Calculated properties

a fit to the RPA's screening (on r²SCAN's bands) gives CaRb2H4 (I4/mmm) an inverse range of the screening of 1.16 Å⁻¹.
a fit to the RPA's screening (on r²SCAN's bands) predicts that Zn2CdMgTe4 (I-4) has an inverse range of the screening of 1.14 Å⁻¹.
a fit to the RPA's screening (on r²SCAN's bands) predicts that AlHg2CuSe4 (I-4) has an inverse range of the screening of 1.18 Å⁻¹.
a fit to the RPA's screening (on r²SCAN's bands) predicts that zinc-blende GeSi has an inverse range of the screening of 1.22 Å⁻¹.
a fit to the RPA's screening (on r²SCAN's bands) gives HZO (P-4m2) an inverse range of the screening of 1.50 Å⁻¹.
a fit to the RPA's screening (on r²SCAN's bands) gives NaInTe2 (I4/mcm) an inverse range of the screening of 1.12 Å⁻¹.
a fit to the RPA's screening (on r²SCAN's bands) gives Mg4Sb2O9 (P-3c1) an inverse range of the screening of 1.43 Å⁻¹.
a fit to the RPA's screening (on r²SCAN's bands) gives In4CdAs4S (R3m) an inverse range of the screening of 1.15 Å⁻¹.
a fit to the RPA's screening (on r²SCAN's bands) predicts that TaAgRb2S4 (Fddd) has an inverse range of the screening of 1.21 Å⁻¹.
a fit to the RPA's screening (on r²SCAN's bands) predicts that Cd2TeSe (P-4m2) has an inverse range of the screening of 1.15 Å⁻¹.
a fit to the RPA's screening (on r²SCAN's bands) predicts that ZnGeSbAs (Cc) has an inverse range of the screening of 1.18 Å⁻¹.
a fit to the RPA's screening (on r²SCAN's bands) predicts that AlSrSiN3 (Cc) has an inverse range of the screening of 1.41 Å⁻¹.